{"compound": "Ba3Ca", "space_group": "P4/mmm", "system": "(110) surface, 13.5 Å film", "method": "DFT (PBEsol)", "calculated band gap [eV]": 0.00}